First-principles data

[r²SCAN] W₆Os₇ intermetallic (space group R3̄m, No. 166): softest optical mode frequency at q = 0 (negative if unstable) = -69.68 cm-1
[rVV10] C₂₂H₁₈N₂O₂S₄ (space group P2₁/c, No. 14): softest optical mode frequency at q = 0 (negative if unstable) = 24.56 cm-1
[GGA-PBEsol] Mg3Y2Co2 (space group Cmmm): softest optical mode frequency at q = 0 (negative if unstable) = 94.36 cm-1
[PET-OMat-S (machine-learned potential)] Pd2Sn3Pb (space group Pn-3m): softest optical mode frequency at q = 0 (negative if unstable) = 32.62 cm-1
[rVV10] C₆H₉N₃Te₂ (space group P2₁, No. 4): softest optical mode frequency at q = 0 (negative if unstable) = 28.37 cm-1
[r²SCAN] Ti₂FeIr₂PdZn₂ (space group P4̄m2, No. 115): softest optical mode frequency at q = 0 (negative if unstable) = 101.2 cm-1
[GGA-PBEsol] tantalum cobalt silicide (TaCo₄Si₅) (space group P4/mmm, No. 123): softest optical mode frequency at q = 0 (negative if unstable) = 68.76 cm-1
[PET-OMat-S (machine-learned potential)] beryllium mercury sulfide (BeHg₃S₄) (space group I4̄2m, No. 121): softest optical mode frequency at q = 0 (negative if unstable) = 34.78 cm-1
[MACE-MPA-0 (machine-learned potential)] MoRhCo intermetallic (space group P2₁/m, No. 11): softest optical mode frequency at q = 0 (negative if unstable) = 132.2 cm-1
[PET-OMat-S (machine-learned potential)] LaPdGa2Si (space group I4mm): softest optical mode frequency at q = 0 (negative if unstable) = 92.10 cm-1
[EAM (force field)] MgTi₃Fe₈ intermetallic (space group R3m, No. 160): softest optical mode frequency at q = 0 (negative if unstable) = 117.4 cm-1
[PET-OMat-S (machine-learned potential)] silver lithium titanium sulfide (Ag₂Li₂TiS₄) (space group I4̄2m, No. 121): softest optical mode frequency at q = 0 (negative if unstable) = 55.30 cm-1
[GGA-PBEsol] LaBiCu2O4 (space group P-3m1): softest optical mode frequency at q = 0 (negative if unstable) = 19.06 cm-1
[GGA-PBEsol] hafnium titanium nitride (HfTi₂N₃) (space group P2₁/m, No. 11): softest optical mode frequency at q = 0 (negative if unstable) = 124.2 cm-1
[PET-OMAD-S (machine-learned potential)] In₂ScBN₄ (space group R3m, No. 160): softest optical mode frequency at q = 0 (negative if unstable) = -175.7 cm-1
[PET-OMat-S (machine-learned potential)] MgCo₂Pd₉ intermetallic (space group I4/mmm, No. 139): softest optical mode frequency at q = 0 (negative if unstable) = 59.25 cm-1
[PET-MAD-S 1.6 (machine-learned potential)] Pb₅SnSe₄Te₂ (space group Pm, No. 6): softest optical mode frequency at q = 0 (negative if unstable) = -72.01 cm-1
[r2SCAN+D3(BJ)] C₄H₁₁NO₂Te (space group Pmn2₁, No. 31), pressurized to 6 GPa: softest optical mode frequency at q = 0 (negative if unstable) = 69.74 cm-1
[SevenNet-l3i5+D3(BJ) (machine-learned potential)] Zn₄SnGeO₈ (space group C2/m, No. 12): softest optical mode frequency at q = 0 (negative if unstable) = 72.01 cm-1
[GGA-PBEsol] Rh2CoBi (space group I4/mmm): softest optical mode frequency at q = 0 (negative if unstable) = 116.2 cm-1
[DFT-LDA] AlB2-type vanadium diboride (space group P6/mmm, No. 191), -0.8% (0001) biaxial strain: softest optical mode frequency at q = 0 (negative if unstable) = 502.1 cm-1
[HSE] YPdAl5 (space group P4/mmm): softest optical mode frequency at q = 0 (negative if unstable) = 134.9 cm-1
[PET-MAD-S 1.6 (machine-learned potential)] CdMg₃S₃Se (space group Amm2, No. 38): softest optical mode frequency at q = 0 (negative if unstable) = 52.71 cm-1
[GGA-PBEsol] CaB₂Se₄ (space group I4/m, No. 87): softest optical mode frequency at q = 0 (negative if unstable) = -102.3 cm-1, ε∞ (isotropic average) = 6.706, n∞ (orientational average) = 2.590, linear birefringence (e-ray index minus o-ray index) = 0.315